According to r²SCAN, the Zn_i defect in tetragonal Ge1 Si1 Sn2 (space group I-42d) has a partial atomic volume of a single added Zn atom of 19.1 Å3 and a change in total magnetization of the cell upon insertion of one Zn atom of 0.00 Bohr magnetons.

According to r²SCAN, the Zn_i defect in Ruddlesden–Popper Ba3Zr2O7 has a partial atomic volume of a single added Zn atom of 8.7 Å3 and a change in total magnetization of the cell upon insertion of one Zn atom of 0.00 Bohr magnetons.

According to r²SCAN, the Zn_i defect in rutile titania (space group P4_2/mnm) has a partial atomic volume of a single added Zn atom of 15.6 Å3 and a change in total magnetization of the cell upon insertion of one Zn atom of 0.00 Bohr magnetons.

According to r2SCAN+rVV10, the Zn_i defect in rhombohedral Hg1 Mg1 S1 Se1 (space group R3m) (remark: with one Hg atom pushed out of its site) has a partial atomic volume of a single added Zn atom of 10.8 Å3.

According to r²SCAN, the Zn_i defect in monoclinic Al1 In3 N4 (space group Cm) has a partial atomic volume of a single added Zn atom of 18.7 Å3 and a change in total magnetization of the cell upon insertion of one Zn atom of 0.00 Bohr magnetons.

At the r2SCAN+rVV10 level, the Zn_i defect in tetragonal Hg4 Mg1 Te5 (space group I-4m2) (remark: with one Hg atom pushed out of its site) shows a partial atomic volume of a single added Zn atom of 11.7 Å3.